low-cristobalite SiO$_{2}$(101) carrying 4.9 single silanol (≡Si–OH) sites per nm², etch step (*O)3SiF + HF(g) → (*O)2SiF2 + *OH (HF breaking the Si-O back bond; biaxially strained by +2%), 1.70 nm² cell by transition-state theory on rev-vdW-DF2//r2SCAN+rVV10 (remark: r2SCAN+rVV10 missed its lab check on barriers; a higher saddle may lie on the way) => log10 reaction rate (s⁻¹ per free site, from gas, 1 Torr, 250 °C) -5.0, log10 reaction rate (s⁻¹ per free site, from gas, 1 Torr, 600 °C) -2.0, log10 of the rate constant in s⁻¹ for reaction from the adsorbed state at 25 °C -11.0, log10 of the rate constant in s⁻¹ for reaction from the adsorbed state at 250 °C -0.9, log10 of the rate constant in s⁻¹ for reaction from the adsorbed state at 600 °C 4.5